Within HSE06@PBE, a sheet of HfSn2S6 (C2/m) (1 layer) is found to have an electron affinity of 5.30 eV.

Within DFT (PBE), the (111) facet of elemental silicon-I (H-passivated thin film, t = 15.8 Å) is found to have an electron affinity of 3.83 eV.